Simulation summary

- TaNi2Te2 (Pnma): r²SCAN r2SCAN electron-phonon resistivity at 300 K in the lowest-resistivity direction 37.42 micro-ohm cm, ratio of the largest to the smallest principal resistivity calculated with r2SCAN 48.32, r2SCAN electron-phonon resistivity at 77 K in the Ziman approximation 11.24 micro-ohm cm, temperature coefficient of resistivity (TCR) due to electron-phonon scattering at 300 K, calculated with r2SCAN 0.352 % per K, electron transport lifetime τtr at 300 K (Drude model, r2SCAN) 10.0 fs, r2SCAN plasma frequency 2.86 eV